Calculated properties

GaB4P4Sb in Imm2, neutral B vacancy (site 2 of 4), 50-atom cell, from the pure elements by HSE06 (remark: doubtful: it includes the strain energy of another functional's geometry) -> energy of formation 1.28 eV
tellurium disulfide in C2, two-dimensional crystal, 4L by LDA -> hole effective mass (harmonic mean over directions) 0.866 m_0